According to r²SCAN+rVV10, ScIrRuB<sub>2</sub> in I-4m2, tetragonal has a volume per atom of 12.1 Å³ per atom.
According to DFT (PBEsol), Cu<sub>2</sub>Al<sub>4</sub>AsPSe<sub>4</sub> in C222, orthorhombic has a harmonic mean of the directional hole effective masses of 0.354 m₀.
At the hybrid DFT (HSE06) level, silicon dioxide in P6<sub>3</sub>22, hexagonal (-2.4% axial strain in the [11-20] direction) shows an electron effective mass of 0.57 m₀. Experiment gives SiO2 (amorphous) an electron mass of 0.5 m_e (film, tunnelling effective mass, thermally grown thin oxide, Fowler-Nordheim tunnelling).
According to hybrid DFT (HSE06), K<sub>2</sub>NaYb<sub>3</sub>S<sub>6</sub> in C2/m, monoclinic has a volume per atom of 25.0 Å³ per atom.
At the mTASK level, ThTeF<sub>2</sub> in Pmmn, orthorhombic (remark: doubtful) shows an electron effective mass of 4.24 m₀.
At the HSE06+D3 level, monoclinic benzene (C<sub>6</sub>H<sub>6</sub>) in P2<sub>1</sub>/c, monoclinic (at 1.5 GPa) shows a lattice parameter a of 5.400 angstrom, a b-axis length of 5.351 angstrom, a c of 7.510 angstrom, a mass per unit volume of 1.273 g/cm^3, a mean NN distance of 1.081 angstrom and a minimum first-shell distance around H of 1.081 angstrom.
According to MACE-MPA-0 (machine-learned potential), MoWSi4 in P4/nmm has an isotropic shear modulus μ (Hill approximation) of 189.0 GPa, a Hill-averaged Young's modulus of 461.8 GPa, a stiffness matrix element C11 of 518.4 GPa, a stiffness matrix element C12 of 188.5 GPa, a stiffness matrix element C13 of 127.5 GPa and a stiffness matrix element C33 of 566.6 GPa.
At the OFR2 level, CaCoSb<sub>2</sub> in P4/nmm, tetragonal (at 8 GPa) shows a D(E) averaged from about 0.2 eV below to about 0.2 eV above E<sub>F</sub> of 0.505 states/eV per atom, a near-E<sub>F</sub> spin polarization of 10.32 % and a max. atomic spin moment m<sub>s</sub> of 0.571 μB.
At the HSE03 level, Pb5SnS5Te in P3m1 (-0.5% biaxial strain in the (0001) plane) shows a computed energy gap of 0.23 eV.
At the EAM (force field) level, Ag<sub>12</sub>CuAu in Cmmm, orthorhombic shows a volume per atom of 16.7 Å³ per atom.
According to HSE06+D3(BJ), C<sub>4</sub>H<sub>12</sub>F<sub>4</sub>O<sub>2</sub>Se<sub>2</sub>Sn<sub>2</sub> in P-1, triclinic (at 2 GPa) has an electron effective mass of 1.29 m₀.
According to DFT (PBEsol), AgCdSbS<sub>4</sub> in I-4, tetragonal (remark: doubtful) has a static relative permittivity of 10.2.